First-principles data

When amorphous Al76Si24 oxynitride with 49% N is calculated with r2SCAN with HSE06's shift (remark: a learned potential made the glass), the theoretical Tauc gap is 4.57 eV and the refractive index at a wavelength of 633 nm is 1.872.